First-principles data

Crystal; Case; Theory; Remark; Energy barrier for hopping into an adjacent Zr vacancy [eV]
Ag on Zr's site in amorphous Zr41Si11N48; mean over sites; PBEsol on r2SCAN geometries; "not checked against measurements; a learned potential made the glass; some hops don't start from their lowest state; other atoms move most in some hops; sites were chosen for an easy hop of the host's atom"; 0.19